Calculated properties

We ran PBEsol on BaCaNH (space group P63mc) (remark: without LO-TO splitting) and found that its top zone-centre optical mode is 1031 cm^-1. We ran PET-MAD-S 1.6 (machine-learned potential) on technetium copper fluoride (TcCuF6) (space group R-3, rhombohedral) (remark: without LO-TO splitting) and found that its top zone-centre optical mode is 545 cm^-1. When Rb2SnClBr5 (space group I4mm) is calculated with PBEsol (remark: without LO-TO splitting), the top zone-centre optical mode is 274 cm^-1. We ran PET-MAD-S 1.6 (machine-learned potential) on strontium lead sulfide (Sr5PbS6) (space group P-31m, trigonal) (remark: without LO-TO splitting) and found that its top zone-centre optical mode is 257 cm^-1.